Computed values

* elementary step WO₂Cl₂* → WOCl₂* + O* on the Si termination of tetragonal WSi₂(112) at 18.5 nm⁻² W precoverage, 1.24 nm² cell: harmonic transition-state theory on r2SCAN+rVV10//rev-vdW-DF2 (remark: the same calculation in rev-vdW-DF2 missed its lab check on clean surfaces' barriers; the surface itself rearranges; an adsorbed state may be short-lived; it may split as it lands; the barrier may be too high, as the path starts above the reactants' lowest state; the layer is metastable; only an estimate, as no saddle converged; may be too fast, as any rise to the separated fragments isn't counted; further bonds break past the saddle) lg(k_fwd/s⁻¹) at 200 °C 0.8, lg(k_fwd/s⁻¹) at 300 °C 3.0, lg(k_fwd/s⁻¹) at 400 °C 4.5
* C (space group Fd-3m), O on C's site next to Sn on C's site, charge -1, spin 1/2, about C1 symmetry, nucleus: C with 3 C at 1.48 to 1.54 Å and 1 Sn at 2.22 Å, 2.97 Å from the atom with the most spin: r2SCAN on HSE06 geometries spin-up minus spin-down electron count in the atom's Voronoi cell 0.040 electrons
* uncharged 180° DW, NbOI₂-type monolayer NbOF₂, started between two pairs of chains, two walls per 4 cells: DFT (PBEsol) (remark: not checked against measurements; the wall may be at a saddle, and functionals differ widely) domain wall formation energy (< 0 when stripe domains are lower in energy) -0.96 meV/Å, DW width, steepest-gradient estimate between rows 3.0 Å, ratio of the peak polar displacement between domain walls to that of the monodomain layer 1.08
* diffusion of W along the Σ9 (221)[1-10] symmetric tilt grain boundary of fcc Rh: DFT (r2SCAN) (remark: this method missed its lab check) energy barrier for migration along [1-10] of the pair formed by W on a Rh site and a Rh vacancy 1.10 eV, energy barrier for migration along [11-4] of the pair formed by W on a Rh site and a Rh vacancy 1.20 eV, Em of the W interstitial/interstitialcy along [1-10] 1.05 eV, Em of the W interstitial/interstitialcy along [11-4] 1.48 eV
* H_i defect in amorphous In-Sn oxide, cation ratio In:Sn = 1:1, charge -1, as a hydroxyl whose O is bonded to In at 2.12 Å, In at 2.20 Å, Sn at 2.42 Å, with the next O 1.83 Å from H: DFT (r2SCAN) (remark: a learned potential made the glass; this method's wavenumbers just missed their lab check) calculated harmonic O-H stretch frequency 3501 cm^-1, R_O-H 0.978 Å, QTAIM charge of H 0.62 e
* bare WC(0001), ending in W, ordered monolayer of the carboxylic acid C9H18O2 (R-COOH → RCOO* + ½ H2, R = octyl), 5.47 molecules per nm², 2 per cell: optB88-vdW on rev-vdW-DF2 geometries (remark: not checked against measurements) SAM formation energy per molecule vs the unfunctionalized surface and gas-phase precursor (negative if exothermic) -3.05 eV
* alpha-quartz GeO₂ (space group #152), titanium diffusing interstitially, path: the lowest for long-range travel, charge +2: DFT (r2SCAN) (remark: a doubtful electronic state; not checked against measurements) migration barrier at a hydrostatic volumetric strain of -1.5% 2.249 eV, migration barrier at a hydrostatic volumetric strain of +1.5% 2.350 eV, activation energy for migration under +2% biaxial strain in the (001) plane 2.455 eV, diffusion barrier for the most favourable orientation under uniaxial [100] loading, strain -1% 2.280 eV, diffusion barrier for the most favourable orientation under uniaxial [100] loading, strain +1% 2.332 eV
* H-terminated Ge(111) (one H per surface Ge atom), etch step (*Ge)3Ge(OH) + H2O(g) + H2O(g) → (*Ge)2Ge(OH)2 + *GeH + H2O(g) (H2O breaking the Ge-Ge back bond, with a second H2O as the proton's relay), 1.25 nm² cell: RPBE//r2SCAN+rVV10 (remark: not checked against measurements) co-adsorption energy of the two reactant molecules (negative if bound) -0.32 eV, ΔE (separated reactants → separated products) 1.24 eV, ΔE on going from isolated reactants to isolated products at the preferred site among those tested 1.17 eV, ΔE (separated reactants → adsorbed products) 1.18 eV, desorption energy of the gas-phase product 0.06 eV
* Si–H bond cleavage in the silicon cluster model Si(SiH₃)₃-H by OH⁻ in aqueous solution, 1 further explicit water, etchant at 1 mol/L, associative path: ωB97M-V/C-PCM//B3LYP-D4 (remark: this method missed its lab check; the change with temperature is unreliable; with so few waters the barrier may be far off) decadic logarithm of the Eyring–Polanyi rate per bond in s⁻¹ at 80 °C with etchant at 1 mol dm⁻³ 6.0
* ordered Hf₀.₅Zr₀.₅O₂ (space group #7), lanthanum–nitrogen complex (La_Hf–N_O), polar orthorhombic phase, Hf and Zr in alternate (001) planes, charge +2, at a 4-fold site of O, C1 symmetry: PBEsol at r2SCAN's lattice average distance between the defect N atom and 2 neighboring O atoms 1.434 Å
* a-InGaZnO (In:Ga:Zn = 2:3:1), O atom (of a hydroxyl; neighbours In at 2.15 Å (which has 6 O), In at 2.24 Å (6 O), In at 2.39 Å (5 O); H at 0.981 Å; 0.98 Å from the defect) at interstitial H (charge +1; as a hydroxyl; nearest metals Ga at 2.6 Å, In at 2.6 Å, Ga at 2.7 Å, In at 2.8 Å and In at 3.0 Å): r2SCAN with a full core hole (remark: such values missed their lab check; a learned potential made the glass) chemical shift of the O K absorption edge onset vs. the same atom with the defect absent 2.25 eV, O K-edge absorption centroid shift relative to the same atom without the defect 1.04 eV
* CH₃C(CH₂)CH₃ adspecies on the Al termination of Ni₂Al₃(10-11): optB88-vdW//rev-vdW-DF2 (remark: the same calculation in rev-vdW-DF2 missed its lab check) Ead (negative = bound) -1.56 eV, E_form using CH₄ gas and H₂ gas as references 1.71 eV
* Ti₃SiC₂ (space group #194), iridium diffusion by exchange with a vacancy, on Si's site, paired with a vacancy of Si: DFT (r2SCAN) QTAIM charge of Ir in the ground-state configuration -2.06 e, local magnetic moment on Ir in the most stable configuration 0 Bohr magnetons, defect relaxation volume in the ground state 6.1 Å3, shortest Ir-Si distance in the lowest-energy state 2.46 Å, shortest Ir-Ti distance in the lowest-energy state 2.60 Å
* H-terminated Si(110) (one H per surface Si atom), ordered monolayer of the alkene C20H40 (Si-H* + R-CH=CH2 → Si-CH2CH2R*, R = octadecyl), 3.19 molecules per nm², 2 per cell: BEEF-vdW on rev-vdW-DF2 geometries (remark: this kind of calculation missed its lab check; such changes were mostly too negative) vacuum level shift ΔE_vac on coating, excluding band bending -0.53 eV
* substitutional Ir at a top-layer Si site of the Si-terminated tetragonal MoSi₂(112) surface, Ir relaxes off the site: r2SCAN+rVV10 on rescaled rev-vdW-DF2 geometries (remark: the same calculation in rev-vdW-DF2 missed its lab check on pure metals; a whole plane shifted sideways, so it may depend on the slab's size) energy to replace one silicon atom with iridium using the elemental solids as reservoirs 1.24 eV, ΔE_seg (this site minus the equivalent site at 4.4 Å depth) -1.66 eV
* monoclinic ZrO2 (space group P21/c), Ir on Zr's site, charge +2, spin 3/2, about C1 symmetry, nucleus: O with 1 Ir at 1.87 Å and 2 Zr at 2.34 to 2.40 Å, 1.87 Å from the atom with the most spin: r2SCAN on HSE06 geometries (remark: in a test radical the isotropic part was over 25% off the all-electron value) ¹⁷O Fermi contact term -15.9 MHz, axial component of the ¹⁷O hyperfine tensor, (A∥ − A_iso)/2 10.3 MHz
* bilayer of GaSe-type Ga2SSe (S-Ga-Ga-Se from the bottom) on GaS sliding from AbbA BaaB to AbbA CbbC stacking, sites lettered from the bottom, anions in capitals, strained to a common lattice: HSE06-D3(BJ) on r2SCAN+rVV10 geometries (remark: not checked against measurements) Δ(V_vac,top − V_vac,bottom) 1.1 mV, switchable out-of-plane polarization P_2D (half the absolute change in dipole per area) 0.005 pC/m
* solid Os(C5Me5)(C10H11) (C10H11 has SMILES [CH2-]C(C)=Cc1ccccc1), molecular crystal, space group P21/c, 4 formula units per primitive cell, hypothetical packing copied from the Ru analogue: r2SCAN+rVV10//rev-vdW-DF2 (remark: the same calculation in rev-vdW-DF2 missed its lab check on differences between like compounds) static-lattice sublimation energy 125.7 kJ mol⁻¹, latent heat of sublimation at 298 K, estimated by subtracting 2RT from the static energy 120.8 kJ mol⁻¹
* aqueous conversion of CH₃C(O)OOH + SiF₃(Ge(SiH₃)₃) into CH₃COOH + SiF₃(OGe(SiH₃)₃), undissociated molecules at 1 mol/L in pure water, no explicit solvent: r2SCAN-D4/SMD//B3LYP-D4 (remark: checked against only a few measurements) free-energy change ΔG from reactants to products at 25 °C -429.8 kJ mol⁻¹
* α-cristobalite SiO₂(101) at a hydroxyl coverage of 4.9 nm⁻² (one OH per silanol Si), reaction Zr-O-H* + InMe3 → Zr-O-InMe2* + CH4 (next cycle's ligand exchange; following O-H* + ZrCl4 → O-ZrCl3* + HCl and then O-ZrCl3* + H2O → O-ZrCl2(OH)* + HCl and then O-ZrCl2(OH)* + H2O → O-ZrCl(OH)2* + HCl and then O-ZrCl(OH)2* + H2O → O-Zr(OH)3* + HCl; the grafted Zr is bonded to one O and one OH of the surface), 1.63 nm² cell: HSE06-D3(BJ)//r2SCAN+rVV10 (remark: not checked against measurements) adsorption energy E_ads of the reactant (negative = exothermic) -0.92 eV
* tin interfacial diffusion at the coincidence-lattice interface of Cu(111) against Si₃N₄(0001) in its β phase, matched at 9:1 surface cells, rotated by 0°, Si3N4 strained by -0.3% and -0.3%: DFT (r2SCAN) (remark: this method missed its lab check; an idealized interface) energy of substitutional Sn above the most favourable Sn configuration there 0.00 eV, ΔE(Sn_Cu–V_Cu) vs. the lowest-energy Sn configuration there 0.26 eV, energy of the Sn interstitial/interstitialcy relative to the lowest-energy Sn configuration there 0.64 eV
* SiH₃Cl(a) → SiH₃(a) + Cl(a) on Si-terminated TaSi₂(10-12) predosed to a coverage of 6.5 I atoms/nm², 1.53 nm² cell: harmonic transition-state theory on r2SCAN+rVV10//rev-vdW-DF2 (remark: the same calculation in rev-vdW-DF2 missed its lab check on clean surfaces' barriers; the surface itself rearranges; the layer rearranges into a higher form than its reference, and a lower one may exist; an adsorbed state may be short-lived; the barrier may be far too high, as the path may not begin at the reactant's lowest pose; the search may have missed a lower arrangement of the layer) log10 of the site-normalized backward rate constant in s⁻¹ at unit coverages, 300 °C 5.2
* gaseous ZrH4, name: zirconium tetrahydride: binary-encounter-Bethe (BEB) theory on G0W0 levels//ωB97X-D3(BJ) (remark: not checked against measurements) electron-impact total ionization cross section (TICS) at 12 eV 0.361 Å², electron-impact total ionization cross section (TICS) at 15 eV 1.91 Å², electron-impact total ionization cross section (TICS) at 20 eV 3.90 Å², electron-impact total ionization cross section (TICS) at 30 eV 5.95 Å², electron-impact total ionization cross section (TICS) at 50 eV 7.08 Å², electron-impact total ionization cross section (TICS) at 70 eV 7.11 Å²
* AlSb (space group F-43m), interstitial H at the Al core of the 30° Shockley partial, Burgers vector 1/6⟨112⟩, line along ⟨110⟩, glide plane (111), core structure: glide set, with its core atoms paired along the line, one defect per 17.5 Å of line: DFT (r2SCAN) (remark: this method missed its lab check in Si; includes the potential of a charged line, which depends on the cell) defect–dislocation interaction energy at EF = Eg/2 above the VBM, attraction counted as positive, charge +1 at the core and -1 in bulk 1.25 eV, Eb to the dislocation (q = +1, Eb > 0 attractive) 1.81 eV, Eb to the dislocation (q = -1, Eb > 0 attractive) 0.14 eV